First-principles data

PET-OMat, harmonic, on a structure that the potential relaxed and DFT didn't gives SrZnNiO$_3$ [Pmmm] a lowest zone-center optical phonon frequency (MLIP, imaginary shown as negative) of 61 cm^-1, a MLIP highest zone-center phonon frequency without the non-analytical correction of 608 cm^-1, a lowest phonon frequency at cell-doubling wavevectors from a machine-learning potential (negative if imaginary) of 37 cm^-1, an imaginary soft-mode frequency from an ML potential (most negative value, 0 if none) of 0 cm^-1, a phonon ω$_{max}$ (MLIP) of 608 cm^-1 and an average phonon frequency from a machine-learning interatomic potential of 259 cm^-1.